{"compound": "tetragonal Ga2Ge3Se", "space_group": "#119", "method": "r²SCAN+rVV10", "heat of formation [eV/atom]": -0.21}
{"compound": "Nb2B2C", "space_group": "P-3m1", "method": "DFT-r2SCAN", "heat of formation [eV/atom]": -0.71}
{"compound": "orthorhombic AlHCl2", "space_group": "#71", "method": "r²SCAN+rVV10", "heat of formation [eV/atom]": -1.27}
{"compound": "trigonal GaSeCl", "space_group": "#164", "method": "HSE06+D3", "heat of formation [eV/atom]": -0.98}